First-principles data

Crystal  Space group  Case  Functional  Theoretical band gap [eV]
LaSH  P4/nmm  (100) surface plane, 8.1 Å thick  r²SCAN+SOC  1.66